Simulation summary

low-density amorphous InGaZnO$_4$ (5.53 g/cm³), Ga atom (bonded to 4 O; 3.08 Å from the defect) at interstitial H (charge -1; as H on metal; nearest metals Zn at 1.7 Å, Ga at 1.8 Å, Zn at 2.2 Å, Ga at 2.9 Å and Ga at 3.1 Å); LAK on r2SCAN geometries (remark: such values missed their lab check; a learned potential made the glass; usually not the lowest form at this charge); NQCC C_Q for Ga-71 18.3 MHz